Crystal & Symmetry & Functional & Magnetic moment [μ_B/atom] \\
\hline
Tl$_{4}$MoO$_{5}$ & No. 5 & r2SCAN & 0.00 \\
TeI$_{2}$Br & No. 113 & r2SCAN+D4 & 0.00 \\
Li$_{2}$MgH$_{4}$ & No. 139 & r2SCAN & 0.00 \\
HfAs & No. 225 & r2SCAN & 0.00 \\
La$_{2}$Ni$_{2}$Br & No. 40 & PBEsol & 0.00 \\
HgTaWS4 & Amm2 & HSE06 & 0.00 \\
LaZnGeH & No. 156 & r2SCAN & 0.00 \\
Hg$_{3}$ZrTe$_{2}$Br$_{6}$ & No. 15 & r2SCAN+rVV10 & 0.00 \\
RbPb2Br5 & I4/mcm & r2SCAN+rVV10 & 0.00 \\
Sc$_{3}$Ti$_{2}$N$_{5}$ & No. 139 & r2SCAN & 0.00 \\
CoAlH$_{6}$ & No. 148 & PBEsol & 0.00 \\
cesium hexafluorozirconate & No. 225 & PBEsol & 0.00 \\
Li$_{2}$AgAl$_{2}$ & No. 166 & r2SCAN & 0.00 \\
La$_{6}$B$_{2}$N$_{7}$ & No. 12 & r2SCAN+rVV10 & 0.00 \\
BaHgIn$_{2}$P$_{2}$ & No. 166 & r2SCAN & 0.00 \\
Hf$_{2}$CN & No. 166 & PBEsol & 0.00 \\
ZrPO$_{3}$N & No. 12 & r2SCAN+D4 & 0.00 \\
LuNiGe2Si & Cmmm & r2SCAN & 0.00 \\
CsPb$_{3}$ & No. 194 & PBEsol & 0.00 \\
alpha-sodium hydroxide & - & PBE0 & 0.00 \\
BaSi$_{6}$ON$_{8}$ & No. 44 & r2SCAN & 0.00 \\
CsYCdSe$_{3}$ & No. 63 & r2SCAN+rVV10 & 0.00 \\
Pa4Ge3 & I-43d & r2SCAN & 0.54 \\
W2ReFe2 & R-3m & r2SCAN & 1.03 \\